{"formula": "CrMnRhSi", "sg": "F4̄3m, No. 216", "xc": "DFT (r2SCAN)", "interband ε2 (3 eV)": 18, "interband ε2 (5 eV)": 10}